titanium (Ti) (P63/mmc, No. 194), Re substituting for Ti at the I2 intrinsic stacking fault on (0001); DFT-r2SCAN (remark: not checked against measurements; a lower structure may be missing); segregation energy at the site closest to the fault plane (negative = bound) -0.178 eV